First-principles data

When a Σ11(113) grain boundary in Cu is calculated with LDA (CP2K, on a learned potential's structure, transmission mesh ang: 130), the resistance-area product is 0.061 fΩ m².